DFT results

formula; symmetry; case; method; remark; maximum displacement of a host atom from its unrelaxed position [Å]
AuCu3-type ScIn3; -; point defect O_{i}^0, 32-atom cell; PBEsol; -; 0.206
Al3SbAs2; P3m1, no. 156; point defect H_{i}^0, 24-atom cell; PBEsol; -; 0.300
Nb6CN2; P-3m1, no. 164; point defect C_{i}^0, 36-atom cell; PBEsol; -; 0.166
monoclinic InGaO3; -; point defect Li_{i}^0, 30-atom cell; PBE; -; 0.294
Hf4TaS6Te4; P-3m1; neutral Te interstitial, 45-atom cell; r2SCAN+D3(BJ); -; 0.627
Si6GeC5; P31m, no. 157; point defect H_{i}^0, 36-atom cell; PBE; -; 0.053
Zn4GeSiO8; I-4; neutral Cu interstitial, 28-atom cell; PBEsol; -; 1.196
SnSiGeO6; P1, no. 1; point defect V_{O}^0 (site 6 of 6), 27-atom cell; r2SCAN; -; 0.483
ordered Ge0.0625Si0.9375; Cm, no. 8; point defect Ge_{i}^0, 48-atom cell; r2SCAN; -; 0.123
α-PbO2; Pbcn, no. 60; point defect O_{i}^0, 24-atom cell; PBEsol; -; 0.451
Nb2CSn MAX phase; P63/mmc; neutral C interstitial, 32-atom cell; PBEsol; -; 0.210
ordered AlP0.5As0.5; P-4m2, no. 115; point defect H_{i}^0, 32-atom cell; PBEsol; -; 1.030
WMoO6; P4mm; neutral Mo interstitial, under -1.5% of biaxial strain in the (001) plane, 32-atom cell; PBE; -; 0.534
Zr3WTiC5; R3m, no. 160; point defect V_{C}^0 (site 5 of 5), 30-atom cell; r2SCAN; doubtful: the cells may differ in a second way, such as a distortion that only some of them made, so their differences needn't come from the stated change; 0.259
LuH2; I4/mmm, no. 139; point defect H_{i}^0, under -2% of biaxial strain in the (001) plane, 24-atom cell; PBEsol; -; 0.046
ordered Mg0.4Cd0.2Zn0.4O; R3m, no. 160; point defect Zn_{i}^0, 30-atom cell; PBEsol; -; 2.244
ordered Mg0.5Zn0.5O; R-3m, no. 166; point defect Li_{i}^0, under +2.4% of biaxial strain in the (0001) plane ({111} on the underlying cubic axes), 28-atom cell; PBEsol; -; 0.341
4H-ZnS; P6_3mc, no. 186; point defect Cu_{i}^0, 32-atom cell; PBEsol; -; 0.165
MgZn3O4; Pm-3m; neutral F interstitial, 32-atom cell; PBE; -; 1.820
TaSi2; P3112; neutral H interstitial, 27-atom cell; PBEsol; -; 0.146
Li16TaNbP8O; R3, no. 146; point defect V_{Li}^0 (site 3 of 8), 27-atom cell; PBEsol; -; 0.391
ordered Si0.5Ge0.5; C2/m, no. 12; point defect Cu_{i}^0, under -1% of biaxial strain in the (11-20) plane ({110} on the underlying cubic axes), 36-atom cell; PBEsol; -; 0.123
Sc2O3; R-3c; neutral Sc interstitial, 40-atom cell; PBEsol; -; 0.433
ordered Sc0.75Al0.25N; P-43m, no. 215; point defect Ar_{i}^0, 32-atom cell; r2SCAN; -; 1.917